crystal  symmetry  case  functional  remark  result  experimental value
NbAlMo6  P4/mmm  +3% biaxial strain in the (001) plane  r2SCAN  -  density of states within about 0.2 eV of the Fermi level 0.957 states/eV per atom; energy relative to the unstrained cell 29.73 meV/atom; mean in-plane stress, positive in tension 9.802 GPa  -
HfRh5Ni2  I4/mmm  -  r2SCAN  -  density of states within about 0.2 eV of the Fermi level 1.261 states/eV per atom  -
Cd3PbS3Se  P4/mmm  -  LAK  -  density of states within about 0.2 eV of the Fermi level 0.085 states/eV per atom  -
Sr3Hg2Sn2  Immm  on the lattice of Sr3Zn2Sn2  PBEsol  -  density of states within about 0.2 eV of the Fermi level 0.495 states/eV per atom  -
CrZn  P4/mmm  -  optB88-vdW  not the ground state; doubtful  density of states within about 0.2 eV of the Fermi level 0.717 states/eV per atom; mean Fermi velocity 3.551 10⁵ m/s  -
ZrAgGe  I4/mmm  on the lattice of ZrCuGe  OFR2  -  density of states within about 0.2 eV of the Fermi level 0.252 states/eV per atom  -
TiInF6  R-3  -  PBEsol  -  density of states within about 0.2 eV of the Fermi level 0.692 states/eV per atom; spin polarisation near the Fermi level 97.24 %; shear modulus (Hill average) 22.07 GPa; Young's modulus (Hill average) 48.45 GPa; elastic constant C11 43.28 GPa; elastic constant C12 -10.67 GPa  -
NiB4  R-3m  -1.6% biaxial strain in the (0001) plane  PBEsol  -  density of states within about 0.2 eV of the Fermi level 0.166 states/eV per atom; energy relative to the unstrained cell 5.054 meV/atom; mean in-plane stress, positive in tension -6.725 GPa  -
YFe2Sn2  I4/mmm  -  PBEsol  -  density of states within about 0.2 eV of the Fermi level 0.730 states/eV per atom; spin polarisation near the Fermi level -25.91 %; largest spin moment on one atom 2.460 μB  -
Zn4Cu3  I4/mmm  -  MS-PBEl  -  density of states within about 0.2 eV of the Fermi level 0.221 states/eV per atom  -
Ru4Pd4Ni  I4/mmm  +2% uniaxial strain along [001]  LDA  -  density of states within about 0.2 eV of the Fermi level 1.493 states/eV per atom  -
Ba2PtCu  R3m  -0.75% biaxial strain in the (0001) plane  LDA  -  density of states within about 0.2 eV of the Fermi level 0.960 states/eV per atom; mean Fermi velocity 2.836 10⁵ m/s; energy relative to the unstrained cell 1.014 meV/atom; mean in-plane stress, positive in tension -0.621 GPa  -
Sn4O5  C2/m  -  HSE06  -  density of states within about 0.2 eV of the Fermi level 0.102 states/eV per atom  -
L10 NiFe  P4/mmm  +1.12% shear strain between [001] and [100]  SCAN+rVV10  -  density of states within about 0.2 eV of the Fermi level 0.574 states/eV per atom; mean Fermi velocity 5.491 10⁵ m/s; spin polarisation near the Fermi level -54.08 %; largest spin moment on one atom 2.864 μB; energy relative to the unstrained cell 0.408 meV/atom; shear stress 1.430 GPa  unstrained Fe0.5Ni0.5 (alloy, Fm-3m): ordered moment = 2.6 μB (for Fe, neutron diffraction and magnetometry)
Co3Al2  R-3m  -0.8% uniaxial strain along [0001]  r2SCAN  -  density of states within about 0.2 eV of the Fermi level 0.547 states/eV per atom; spin polarisation near the Fermi level -32.69 %; largest spin moment on one atom 1.251 μB; energy relative to the unstrained cell 0.704 meV/atom; uniaxial stress, positive in tension -2.238 GPa  -
silver selenide  P-3m1  -  WC  -  density of states within about 0.2 eV of the Fermi level 0.274 states/eV per atom; elastic constant C11 124.9 GPa; elastic constant C12 73.97 GPa; elastic constant C13 64.79 GPa; elastic constant C33 69.84 GPa  -
Ti3MoSi4  Pmmm  -1.5% biaxial strain in the (001) plane  SOGGA  -  density of states within about 0.2 eV of the Fermi level 0.582 states/eV per atom; energy relative to the unstrained cell 3.438 meV/atom; mean in-plane stress, positive in tension -2.445 GPa  -
Pd5Cu4  I4/mmm  -2% biaxial strain in the (100) plane  r2SCAN  -  density of states within about 0.2 eV of the Fermi level 0.692 states/eV per atom; energy relative to the unstrained cell 8.368 meV/atom; mean in-plane stress, positive in tension -4.871 GPa  -
rock salt zinc sulfide  -  -0.8% biaxial strain in the (001) plane  LDA  -  density of states within about 0.2 eV of the Fermi level 0.244 states/eV per atom; mean Fermi velocity 3.944 10⁵ m/s; energy relative to the unstrained cell 1.212 meV/atom; mean in-plane stress, positive in tension -1.434 GPa  -
ScZr2Au3Al3  Amm2  +1% biaxial strain in the (001) plane  rSCAN  -  density of states within about 0.2 eV of the Fermi level 0.396 states/eV per atom  -
LaPdSi2  Cmcm  -  vdW-DF  -  density of states within about 0.2 eV of the Fermi level 0.417 states/eV per atom  -
Ge7C  Pmm2  +3% biaxial strain in the (010) plane, other dimensions held  PBEsol  -  density of states within about 0.2 eV of the Fermi level 0.089 states/eV per atom; energy relative to the unstrained cell 19.88 meV/atom; mean in-plane stress, positive in tension 5.137 GPa  -
MnAg2  C2/m  +1.5% biaxial strain in the (010) plane  r2SCAN  -  density of states within about 0.2 eV of the Fermi level 0.413 states/eV per atom; largest spin moment on one atom 4.135 μB  -
L12 Pt3Al  -  +1.6% biaxial strain in the (110) plane  PBEsol+SOC  -  density of states within about 0.2 eV of the Fermi level 0.672 states/eV per atom; mean Fermi velocity 3.484 10⁵ m/s  -